Simulation summary

Formula; Space group; Method; Calculated Eg [eV]
Ba3Al7Si16; P-43n; r2SCAN meta-GGA; 0.0
BaCu9Zn4; I4/mcm; r2SCAN meta-GGA; 0.0
nitrogen trifluoride; P213; HSE06 hybrid DFT; 9.1
ordered Cd0.5Zn0.5P2; Pc; HSEsol; 2.1